Computed values

- Hf-doped ZnO (P63mc, 1.39% of Zn sites substituted, 5.9×10²⁰ cm⁻³), periodic neutral impurities, r2SCAN lattice of the undoped host, spin-orbit coupling neglected: TASK on r²SCAN geometries (remark: not checked against measurements) mean energy of the Hf d level in the conduction band (above the valence band edge) 5.35 eV, bottom of the Hf d level in the conduction band (above the valence band edge) 5.21 eV, top of the Hf d level in the conduction band (above the valence band edge) 5.48 eV, filling of the Hf d level in the conduction band 0.0 %, share on Hf of the Hf d level in the conduction band 54 %